First-principles data

Within a dielectric-dependent hybrid + spin-orbit coupling, the Ba0.5Pb0.5Sn0.5Ge0.5O3/LaInO3 heterojunction, pseudomorphic on LaScO3(001) is found to have a hole barrier from the first layer into the second of -0.227 eV, a calculated first layer's gap of 1.860 eV and a calculated second layer's gap of 4.882 eV.
Na0.5Ag0.5SbO3/NaSbO3 on CaTiO3(001) was studied in a dielectric-dependent hybrid + spin-orbit coupling, where its hole barrier from the first layer into the second equals 1.589 eV, its calculated first layer's gap equals 1.708 eV and its calculated second layer's gap equals 3.933 eV.